With rev-vdW-DF2, we obtain for CH2CCCHCHC/Rh(211) a net Bader charge on the adsorbate of -0.68 e, a work function change on adsorption (one adsorbate per 1.07 nm²) of -0.58 eV and a highest harmonic wavenumber of the adsorbate of 3070 cm-1. Calculations on AlH(iPr-amd) adsorbed on Al/Co-terminated CoAl(110) (iPr-amd: N,N'-diisopropylacetamidinate) with rev-vdW-DF2 yield a net Bader charge on the adsorbate of 0.68 e, a work function change on adsorption (one adsorbate per 1.6 nm²) of -1.15 eV and a highest harmonic wavenumber of the adsorbate of 3066 cm-1. With rev-vdW-DF2, we obtain for CH3C(CH3)CH3 adsorbed on the (100) facet of RuAl with Al as the terminating layer a net Bader charge on the adsorbate of -0.83 e, a work function change on adsorption (one adsorbate per 1.07 nm²) of 0.27 eV and a highest harmonic wavenumber of the adsorbate of 2952 cm-1. Calculations on CHCHCC adsorbed on the (111) facet of CoSi2 with Si as the terminating layer with rev-vdW-DF2 yield a net Bader charge on the adsorbate of -2.13 e, a work function change on adsorption (one adsorbate per 1.12 nm²) of -0.40 eV and a highest harmonic wavenumber of the adsorbate of 3062 cm-1. With r2SCAN+rVV10, we obtain for TiBr4 adsorbed on the hydroxylated monoclinic ZrO2 (-111) surface (4.5 bridging OH/nm²) (intact molecule, surface coverage 0.75 nm^-2) (remark: a bond of the surface opens) a net Bader charge on the adsorbate of -0.25 e and a vacuum level shift on adsorption of 1.12 eV. With rev-vdW-DF2, we obtain for Mo(C2H4)I3/Mo(110) (remark: some starts fell apart, so it may be short-lived) a net Bader charge on the adsorbate of -1.62 e, a work function change on adsorption (one adsorbate per 1.12 nm²) of -0.88 eV and a highest harmonic wavenumber of the adsorbate of 2980 cm-1. With rev-vdW-DF2, we obtain for SiFCH3 on Si-terminated tetragonal MoSi2(112) a net Bader charge on the adsorbate of 0.12 e, a work function change on adsorption (one adsorbate per 1.24 nm²) of 0.01 eV and a highest harmonic wavenumber of the adsorbate of 3020 cm-1. Calculations on Ru(chd)(CO)3 adsorbed on Ru(0001) precovered with 3.8 NH per nm² (1.59 nm² cell, chd: 1,3-cyclohexadiene) with rev-vdW-DF2 yield a net Bader charge on the adsorbate of -1.43 e, a work function change on adsorption of -0.25 eV and a highest harmonic wavenumber of the adsorbate of 3101 cm-1. Calculations on HNMe2 adsorbed on bare amorphous InGaZnO4 (intact molecule, surface coverage 0.86 nm^-2) with r2SCAN+rVV10 (remark: one small patch, and a learned potential made the glass) yield a net Bader charge on the adsorbate of 0.14 e and a vacuum level shift on adsorption of -0.94 eV. Calculations on Al(CH3) adsorbed on Ni(111) with rev-vdW-DF2 yield a net Bader charge on the adsorbate of 1.15 e, a work function change on adsorption (one adsorbate per 0.85 nm²) of -0.48 eV and a highest harmonic wavenumber of the adsorbate of 3021 cm-1. With rev-vdW-DF2, we obtain for Ti(cyclo[CCHCHCHCH])(CH3)2Cp adsorbed on Al-terminated Al3Ti(110) a net Bader charge on the adsorbate of -0.98 e, a work function change on adsorption (one adsorbate per 1.87 nm²) of -0.28 eV and a highest harmonic wavenumber of the adsorbate of 3158 cm-1. With rev-vdW-DF2, we obtain for SiF2N(CH3)2 on the Ru/Si-terminated CsCl-type RuSi(110) surface a net Bader charge on the adsorbate of 0.05 e, a work function change on adsorption (one adsorbate per 0.97 nm²) of -0.21 eV and a highest harmonic wavenumber of the adsorbate of 3027 cm-1. Calculations on MgCp2 adsorbed on β-Si3N4(0001) with 6.0 OH and 6.0 NH per nm² (intact molecule, surface coverage 0.67 nm^-2) with r2SCAN+rVV10 (remark: the surface is metastable, as it has a lower form) yield a net Bader charge on the adsorbate of 0.05 e and a vacuum level shift on adsorption of 0.00 eV. Calculations on WF6 adsorbed on bare Ti(0001) (coverage 0.84 per nm², intact) with r2SCAN+rVV10 (remark: partly dissociated, with a bond stretched by over 18%; the slab's magnetism is unchecked; the slab's magnetism is probably much exaggerated; at best metastable, as a reacted form is lower in r2SCAN+rVV10; some Bader basins are ill defined) yield a net Bader charge on the adsorbate of -1.86 e. With rev-vdW-DF2, we obtain for Mo((CH3)3CNH2)((CH3)3CN)(NH2) adsorbed on Mo/N-terminated β-Mo2N(001) a net Bader charge on the adsorbate of -0.39 e, a work function change on adsorption (one adsorbate per 1.62 nm²) of -1.24 eV and a highest harmonic wavenumber of the adsorbate of 3410 cm-1. With r2SCAN+rVV10, we obtain for tricarbonyl(2,3-dimethylbutadiene)ruthenium adsorbed on Si0.5Ge0.5(100)-(2×1), with one H on each dimer atom (coverage 0.82 per nm², intact) (remark: one random arrangement of the alloy) a net Bader charge on the adsorbate of -0.04 e and a vacuum level shift on adsorption of -0.25 eV. With r2SCAN+rVV10, we obtain for Mo(NtBu)2(NMe2)2 adsorbed on amorphous SiO2 with 2.1 OSiMe3 and 2.1 OH per nm² (coverage 0.69 per nm², intact) (remark: one small patch, and a learned potential made the glass; the surface is metastable, as it has a lower form) a net Bader charge on the adsorbate of 0.02 e and a vacuum level shift on adsorption of -0.05 eV. Calculations on Hf(NEtMe)4 adsorbed on hydroxylated monoclinic HfO2(-111), with 2.3 terminal OH and 2.3 bridging OH per nm² (intact molecule, surface coverage 0.76 nm^-2) with r2SCAN+rVV10 yield a net Bader charge on the adsorbate of 0.10 e and a vacuum level shift on adsorption of -0.59 eV. With r2SCAN+rVV10, we obtain for (2,4-dimethylpentadienyl)(ethylcyclopentadienyl)ruthenium adsorbed on amorphous Al2O3 with 7.2 OH per nm² (intact molecule, surface coverage 0.90 nm^-2) (remark: one small patch, and a learned potential made the glass; the surface is metastable, as it has a lower form) a net Bader charge on the adsorbate of 0.05 e and a vacuum level shift on adsorption of -0.48 eV. With r2SCAN+rVV10, we obtain for TiI4 adsorbate on a bare silicon (100) substrate, p(2×2) buckled-dimer surface (intact molecule, surface coverage 0.85 nm^-2) (remark: at best metastable, as a reacted form is lower in r2SCAN+rVV10) a net Bader charge on the adsorbate of -0.49 e, a vacuum level shift on adsorption of 0.05 eV and a magnitude of the adsorbate's Hirshfeld spin moment of 1.02 μB. With rev-vdW-DF2, we obtain for CHCHCHCHC(CH)O/Ir(211) a net Bader charge on the adsorbate of -0.72 e, a work function change on adsorption (one adsorbate per 1.09 nm²) of -0.70 eV and a highest harmonic wavenumber of the adsorbate of 3059 cm-1. With rev-vdW-DF2, we obtain for CCCHCC on the mixed aluminum/rhodium-terminated RhAl (110) surface a net Bader charge on the adsorbate of -1.75 e, a work function change on adsorption (one adsorbate per 1.01 nm²) of -0.24 eV and a highest harmonic wavenumber of the adsorbate of 3062 cm-1. With r2SCAN+rVV10, we obtain for atomic O adsorbed on bare NiO(100) (coverage 0.73 per nm²) (remark: no Hubbard U) a net Bader charge on the adsorbate of -0.52 e, a vacuum level shift on adsorption of 0.38 eV and a magnitude of the adsorbate's Hirshfeld spin moment of 1.26 μB. With rev-vdW-DF2, we obtain for SiFN(CH3)2 adsorbed on the (110) facet of Mo3Si with Si as the terminating layer a net Bader charge on the adsorbate of -0.12 e, a work function change on adsorption (one adsorbate per 1.35 nm²) of -0.25 eV and a highest harmonic wavenumber of the adsorbate of 3024 cm-1. Calculations on Au(111) with adsorbed SiCl4 and no other surface species or termination layer (intact molecule, surface coverage 0.86 nm^-2) with r2SCAN+rVV10 (remark: the real surface's reconstruction is left out) yield a net Bader charge on the adsorbate of 0.01 e and a work function change on adsorption of -0.33 eV. With rev-vdW-DF2, we obtain for surface-bound Ta atom on Al-terminated Al3Ta(110) a net Bader charge on the adsorbate of -0.43 e, a work function change on adsorption (one adsorbate per 1.4 nm²) of 0.08 eV and a highest harmonic wavenumber of the adsorbate of 155 cm-1. Calculations on MoOCl4 adsorbed on Co(0001), with a full layer of H in fcc hollows (coverage 1.19 per nm², intact) with r2SCAN+rVV10 yield a net Bader charge on the adsorbate of -0.52 e, a work function change on adsorption of 1.69 eV and a magnitude of the adsorbate's Hirshfeld spin moment of 0.60 μB. Calculations on Ta(NH3)I on N-terminated ε-TaN(10-11) with rev-vdW-DF2 yield a net Bader charge on the adsorbate of 0.74 e, a work function change on adsorption (one adsorbate per 1.12 nm²) of -0.95 eV and a highest harmonic wavenumber of the adsorbate of 3429 cm-1. Calculations on AlBr2 on the mixed aluminum/scandium-terminated Al3Sc (111) surface with rev-vdW-DF2 yield a net Bader charge on the adsorbate of -0.59 e, a work function change on adsorption (one adsorbate per 1.16 nm²) of 0.45 eV and a highest harmonic wavenumber of the adsorbate of 424 cm-1. With rev-vdW-DF2, we obtain for SiCl2CH3 adsorbed on Si-terminated HfSi(210) (axes b < c < a) a net Bader charge on the adsorbate of -0.74 e, a work function change on adsorption (one adsorbate per 1.07 nm²) of 0.00 eV and a highest harmonic wavenumber of the adsorbate of 3033 cm-1. Calculations on CH3NC(CH2)N adsorbed on Si-terminated NiSi2(111) with rev-vdW-DF2 yield a net Bader charge on the adsorbate of -1.94 e, a work function change on adsorption (one adsorbate per 1.15 nm²) of -0.53 eV and a highest harmonic wavenumber of the adsorbate of 3060 cm-1. Calculations on BCl3 on Ge(100)-(2×1) with each dimer atom capped by a single Cl (intact molecule, surface coverage 0.78 nm^-2) with r2SCAN+rVV10 yield a net Bader charge on the adsorbate of 0.00 e and a vacuum level shift on adsorption of 0.03 eV.